Computed values

r²SCAN predicts that rhombohedral ordered Sn3.5Si0.5C3 [No. 160] has a formation enthalpy of 0.96 eV/atom.
OFR2 predicts that hexagonal AlTi4C2O [No. 187] has a formation enthalpy of -1.38 eV/atom.
GGA-PBEsol gives AgIr2Cu21 [P2/m] a near-Fermi-level density of states (DOS, window half-width ≈ 0.4 eV) of 0.455 states/eV per atom.
GGA-PBEsol gives PbHgSe2 [P3m1] a formation enthalpy of -0.33 eV/atom.